Simulation summary

Sc2AuAl3 (space group #166), In_Au center, 1/8 substitution
functional: r2SCAN meta-GGA
lattice constant a: 5.371 angstrom
lattice constant c: 12.99 angstrom
average nearest-neighbor distance at the 6-coordinate dopant site: 2.742 angstrom
per-atom volume change ΔV/V0: 0.861 %

Zr12PdIn3 (space group P4/mmm)
functional: HSE06 hybrid DFT
formation enthalpy: -0.24 eV per atom

iridium trifluoride (space group #167), (10-10)-oriented surface, t_film = 7.1 Å
functional: r2SCAN+rVV10
ionisation energy: 6.32 eV

CaSc4NiO8 (space group R3m), Cl substituting for O (next to 1 Ni and 3 Sc), 1 in 16
functional: r2SCAN meta-GGA
lattice constant a: 6.399 angstrom
lattice constant c: 15.43 angstrom
average nearest-neighbor distance at the 4-coordinate dopant site: 2.586 angstrom
per-atom volume change ΔV/V0: 3.780 %